HSE06 ΔSCF on r2SCAN+rVV10 geometries run on adsorbate-free β-Si3N4(0001), C atom (bonded to 3 H and Si; one of 2 alike) of intact adsorbed SiMe2(NMe2)2, coverage 0.67 per nm² (remark: not checked against measurements; the surface is metastable, as it has a lower form; at best metastable, as a reacted form is lower) finished: carbon 1s core-level shift (CLS) vs. the C atom with 3 H and one Si as nearest neighbours in the free SiMe2(NMe2)2 molecule = 0.74 eV
r2SCAN ΔSCF on r2SCAN+rVV10 geometries run on non-crystalline Al2O3 carrying 7.2 OH per nm² of surface, C atom (bonded to 2 H and 2 C; one of 2 alike) of intact adsorbed BuOH, coverage 0.90 per nm² (remark: not checked against measurements; one small patch, and a learned potential made the glass; the surface is metastable, as it has a lower form) finished: core-level C 1s binding-energy shift (relative to C bonded to 2 H and 2 C in gaseous BuOH, a mean over 2 such atoms) = -0.07 eV, initial-state part of the C 1s shift (relative to C bonded to 2 H and 2 C in gaseous BuOH, a mean over 2 such atoms) = 0.81 eV, final-state (screening) part of the C 1s shift (relative to C bonded to 2 H and 2 C in gaseous BuOH, a mean over 2 such atoms) = -0.88 eV
r2SCAN ΔSCF on r2SCAN+rVV10 geometries run on hydroxyl-covered monoclinic HfO2(-111) with OH densities of 2.3 nm⁻² (terminal) and 2.3 nm⁻² (bridging), C atom (in C8H8O2Ru; bonded to H, 2 C and Ru; one of 4 alike) of the adsorbed product of the step Ru(chd)(CO)3 → Ru(chd)(CO)2* + CO (chd = 1,3-cyclohexadiene), coverage 0.76 per nm² (remark: not checked against measurements; the product may have lower forms) finished: core-level C 1s binding-energy shift (relative to C bonded to H, 2 C and Ru in gaseous Ru(chd)(CO)3, C-C 1.43 to 1.51 Å, C-Ru 2.22 Å) = -0.82 eV, initial-state part of the C 1s shift (relative to C bonded to H, 2 C and Ru in gaseous Ru(chd)(CO)3, C-C 1.43 to 1.51 Å, C-Ru 2.22 Å) = -0.01 eV, final-state (screening) part of the C 1s shift (relative to C bonded to H, 2 C and Ru in gaseous Ru(chd)(CO)3, C-C 1.43 to 1.51 Å, C-Ru 2.22 Å) = -0.81 eV
r2SCAN ΔSCF on r2SCAN+rVV10 geometries run on bare Ru(0001), C atom (bonded to H and 2 C, and to Ru of the surface; one of 4 alike) of intact adsorbed CpH, coverage 0.99 per nm² (remark: not checked against measurements) finished: core-level C 1s binding-energy shift (relative to C bonded to H and 2 C in gaseous CpH, a mean over 4 such atoms, after adding the adsorbate-free surface's work function) = -1.13 eV, initial-state part of the C 1s shift (relative to C bonded to H and 2 C in gaseous CpH, a mean over 4 such atoms, after adding the adsorbate-free surface's work function) = 1.86 eV, final-state (screening) part of the C 1s shift (relative to C bonded to H and 2 C in gaseous CpH, a mean over 4 such atoms, after adding the adsorbate-free surface's work function) = -2.99 eV
HSE06 ΔSCF on r2SCAN+rVV10 geometries run on α-cristobalite SiO2(101) with 4.9 single silanols per nm², C atom (in C6H16NSi; bonded to 2 H, N and C; one of 2 alike) of the adsorbed product of the step O-H* + SiMe3(NEt2) → O-SiMe2(NEt2)* + CH4, coverage 0.61 per nm² (remark: not checked against measurements; the product may have lower forms) finished: core-level C 1s binding-energy shift (relative to C bonded to 2 H, N and C in gaseous SiMe3(NEt2)) = 0.05 eV
PBEsol ΔSCF on r2SCAN+rVV10 geometries run on H-terminated Si(100)-(2×1) (one H per dimer atom), C atom (in C13H17HfO; bonded to H, 2 C and Hf; one of 8 alike) of the adsorbed product of the step Si-H* + Hf(MeCp)2Me(OMe) → Si-Hf(MeCp)2(OMe)* + CH4, coverage 0.85 per nm² (remark: not checked against measurements; the product may have lower forms) finished: core-level C 1s binding-energy shift (relative to C bonded to H, 2 C and Hf in gaseous Hf(MeCp)2Me(OMe), a mean over 4 such atoms) = -0.34 eV